Computed values

When the reaction N-H* + Ru(C6H6)(chd) → N-Ru(C6H6)(chd·H)* (Ru(C6H6)(chd) = (benzene)(1,3-cyclohexadiene)ruthenium) on non-crystalline Si₃N₄ with 4.3 surface NH₂ and 4.3 surface NH per square nanometer (simulation cell cross-section 1.16 nm²) is calculated with rev-vdW-DF2//r2SCAN+rVV10 (remark: r2SCAN+rVV10 missed its lab check on barriers; a lower path may exist; its edge-sharing tetrahedra may be unusually reactive; one patch of a glass that a learned potential made; other bonds change too; the slab has a lower form), the activation barrier (from the adsorbed state) is 1.74 eV and the transition-state energy (relative to the separated reactants) is 0.94 eV.